First-principles data

revPBE+D3 predicts that tetragonal LaAgSb2 (P4/nmm) has a volume of 25.1 Å³/atom.
PBE+D3 gives hexagonal ZrCl3 (P63/mcm) a spin moment of Zr of 0.00 μB.